{"compound": "C10H4CuN5O2", "space_group": "P-1", "method": "r2SCAN+rVV10", "field gradient Vzz (Cu) [×10²¹ V/m²]": 1.66, "field gradient's asymmetry (Cu)": 0.22, "quadrupole coupling size (Cu) [MHz]": 8.84, "highest NQR line (Cu) [MHz]": 4.45}
{"compound": "triclinic C10H16O4S2", "space_group": "P-1", "method": "r2SCAN+rVV10", "field gradient Vzz (S) [×10²¹ V/m²]": -27.4, "field gradient's asymmetry (S)": 0.63, "quadrupole coupling size (S) [MHz]": 46.0, "highest NQR line (S) [MHz]": 24.5}
{"compound": "monoclinic SrCuAsSe3", "space_group": "P21/m", "method": "DFT-r2SCAN", "field gradient Vzz (Sr) [×10²¹ V/m²]": -3.13, "field gradient's asymmetry (Sr)": 0.93, "quadrupole coupling size (Sr) [MHz]": 23.1, "highest NQR line (Sr) [MHz]": 3.56, "field gradient Vzz (Cu) [×10²¹ V/m²]": 2.13, "field gradient's asymmetry (Cu)": 0.18}
{"compound": "orthorhombic TiFeAs", "space_group": "Pnma", "method": "DFT-r2SCAN", "field gradient Vzz (As) [×10²¹ V/m²]": 3.20, "field gradient's asymmetry (As)": 0.20, "quadrupole coupling size (As) [MHz]": 24.1, "highest NQR line (As) [MHz]": 12.1}
{"compound": "monoclinic silicon pyrophosphate", "method": "DFT-r2SCAN", "field gradient Vzz (Si) [×10²¹ V/m²]": -0.46, "field gradient's asymmetry (Si)": 0.77}
{"compound": "monoclinic Cs6Au2I3Br", "space_group": "C2/m", "method": "r2SCAN+rVV10", "field gradient Vzz (Br) [×10²¹ V/m²]": -0.79, "field gradient's asymmetry (Br)": 0.01, "quadrupole coupling size (Br) [MHz]": 5.89, "highest NQR line (Br) [MHz]": 2.94}
{"compound": "monoclinic C12H14Cl2I4N2Pb", "space_group": "P21/c", "method": "r2SCAN+rVV10", "field gradient Vzz (Cl) [×10²¹ V/m²]": 35.0, "field gradient's asymmetry (Cl)": 0.13, "quadrupole coupling size (Cl) [MHz]": 69.1, "highest NQR line (Cl) [MHz]": 34.7}
{"compound": "trigonal KSrScCl6", "space_group": "P-31c", "method": "r2SCAN+rVV10", "field gradient Vzz (K) [×10²¹ V/m²]": 0.34, "field gradient's asymmetry (K)": 0.00, "quadrupole coupling size (K) [MHz]": 0.494, "highest NQR line (K) [MHz]": 0.247, "field gradient Vzz (Sr) [×10²¹ V/m²]": 3.34, "field gradient's asymmetry (Sr)": 0.00}
{"compound": "monoclinic C16H12N2S2", "space_group": "P21/m", "method": "r2SCAN+rVV10", "field gradient Vzz (N) [×10²¹ V/m²]": -10.2, "field gradient's asymmetry (N)": 0.27, "quadrupole coupling size (N) [MHz]": 5.03, "highest NQR line (N) [MHz]": 4.11, "field gradient Vzz (S) [×10²¹ V/m²]": -22.0, "field gradient's asymmetry (S)": 0.85}
{"compound": "tetragonal Y2NbMnSi2", "space_group": "P-4m2", "method": "DFT-r2SCAN", "field gradient Vzz (Y) [×10²¹ V/m²]": 1.63, "field gradient's asymmetry (Y)": 0.74, "field gradient Vzz (Nb) [×10²¹ V/m²]": -3.00, "field gradient's asymmetry (Nb)": 0.00, "quadrupole coupling size (Nb) [MHz]": 23.2, "highest NQR line (Nb) [MHz]": 3.87}
{"compound": "orthorhombic TiTa14Nb", "space_group": "Cmmm", "method": "DFT-r2SCAN", "field gradient Vzz (Ti) [×10²¹ V/m²]": 0.42, "field gradient's asymmetry (Ti)": 0.02, "quadrupole coupling size (Ti) [MHz]": 2.51, "highest NQR line (Ti) [MHz]": 0.538, "field gradient Vzz (Nb) [×10²¹ V/m²]": 1.13, "field gradient's asymmetry (Nb)": 0.81}
{"compound": "La6Sb2AsTe3", "space_group": "C2/m", "method": "r2SCAN+rVV10", "field gradient Vzz (Sb) [×10²¹ V/m²]": 1.62, "field gradient's asymmetry (Sb)": 0.21, "quadrupole coupling size (Sb) [MHz]": 21.3, "highest NQR line (Sb) [MHz]": 6.32, "field gradient Vzz (As) [×10²¹ V/m²]": -1.15, "field gradient's asymmetry (As)": 0.82}
{"compound": "monoclinic C2H7BF4N4O", "space_group": "P21/c", "method": "r2SCAN+rVV10", "field gradient Vzz (B) [×10²¹ V/m²]": 0.37, "field gradient's asymmetry (B)": 0.52, "quadrupole coupling size (B) [MHz]": 0.367, "highest NQR line (B) [MHz]": 0.191, "field gradient Vzz (O) [×10²¹ V/m²]": -12.6, "field gradient's asymmetry (O)": 0.77}
{"compound": "hexagonal BaPdAs", "space_group": "P63/mmc", "method": "r2SCAN+rVV10", "field gradient Vzz (Ba) [×10²¹ V/m²]": -7.79, "field gradient's asymmetry (Ba)": 0.00, "quadrupole coupling size (Ba) [MHz]": 44.5, "highest NQR line (Ba) [MHz]": 22.2, "field gradient Vzz (As) [×10²¹ V/m²]": -14.0, "field gradient's asymmetry (As)": 0.00}
{"compound": "orthorhombic TlICl4", "space_group": "Fddd", "method": "r2SCAN+rVV10", "field gradient Vzz (Cl) [×10²¹ V/m²]": 22.4, "field gradient's asymmetry (Cl)": 0.17, "quadrupole coupling size (Cl) [MHz]": 44.2, "highest NQR line (Cl) [MHz]": 22.2}
{"compound": "monoclinic TlCeNbO5", "space_group": "C2/c", "method": "DFT-r2SCAN", "field gradient Vzz (Tl) [×10²¹ V/m²]": -10.9, "field gradient's asymmetry (Tl)": 0.92, "field gradient Vzz (Ce) [×10²¹ V/m²]": 14.6, "field gradient's asymmetry (Ce)": 0.89, "field gradient Vzz (Nb) [×10²¹ V/m²]": -1.08, "field gradient's asymmetry (Nb)": 0.10}
{"compound": "trigonal K2LiCrH6", "space_group": "P-3m1", "method": "DFT-r2SCAN", "field gradient Vzz (H) [×10²¹ V/m²]": 0.58, "field gradient's asymmetry (H)": 0.26, "quadrupole coupling size (H) [MHz]": 0.040, "highest NQR line (H) [MHz]": 0.032}
{"compound": "TaSiSe", "space_group": "P4/nmm", "method": "r2SCAN+rVV10", "field gradient Vzz (Ta) [×10²¹ V/m²]": -0.95, "field gradient's asymmetry (Ta)": 0.00, "quadrupole coupling size (Ta) [MHz]": 73.0, "highest NQR line (Ta) [MHz]": 15.6, "field gradient Vzz (Si) [×10²¹ V/m²]": -3.82, "field gradient's asymmetry (Si)": 0.00}
{"compound": "orthorhombic lithium hydrosulfide (LiSH)", "space_group": "Pmc21", "method": "DFT-r2SCAN", "field gradient Vzz (Li) [×10²¹ V/m²]": -0.018, "field gradient's asymmetry (Li)": 0.99, "quadrupole coupling size (Li) [MHz]": 0.017, "highest NQR line (Li) [MHz]": 0.010}
{"compound": "monoclinic Ti4InSn", "space_group": "C2/m", "method": "DFT-r2SCAN", "field gradient Vzz (In) [×10²¹ V/m²]": 9.69, "field gradient's asymmetry (In)": 0.47, "quadrupole coupling size (In) [MHz]": 181, "highest NQR line (In) [MHz]": 29.6, "field gradient Vzz (Sn) [×10²¹ V/m²]": 12.9, "field gradient's asymmetry (Sn)": 0.07}
{"compound": "monoclinic Ti4PtIn", "space_group": "C2/m", "method": "DFT-r2SCAN", "field gradient Vzz (In) [×10²¹ V/m²]": -9.50, "field gradient's asymmetry (In)": 0.62, "quadrupole coupling size (In) [MHz]": 177, "highest NQR line (In) [MHz]": 28.6}
{"compound": "rhombohedral Mg2Pd4InSb", "space_group": "R-3m", "method": "DFT-r2SCAN", "field gradient Vzz (Mg) [×10²¹ V/m²]": -0.07, "field gradient's asymmetry (Mg)": 0.00, "quadrupole coupling size (Mg) [MHz]": 0.322, "highest NQR line (Mg) [MHz]": 0.097, "field gradient Vzz (In) [×10²¹ V/m²]": 0.65, "field gradient's asymmetry (In)": 0.00}
{"compound": "orthorhombic MoSi", "space_group": "Pnma", "method": "DFT-r2SCAN", "field gradient Vzz (Mo) [×10²¹ V/m²]": -4.43, "field gradient's asymmetry (Mo)": 0.15, "quadrupole coupling size (Mo) [MHz]": 2.36, "highest NQR line (Mo) [MHz]": 0.704, "field gradient Vzz (Si) [×10²¹ V/m²]": -2.36, "field gradient's asymmetry (Si)": 0.50}
{"compound": "monoclinic CeVO4Cl", "space_group": "C2/m", "method": "DFT-r2SCAN", "field gradient Vzz (Ce) [×10²¹ V/m²]": 4.54, "field gradient's asymmetry (Ce)": 0.76, "field gradient Vzz (V) [×10²¹ V/m²]": 4.74, "field gradient's asymmetry (V)": 0.15, "quadrupole coupling size (V) [MHz]": 5.96, "highest NQR line (V) [MHz]": 1.27}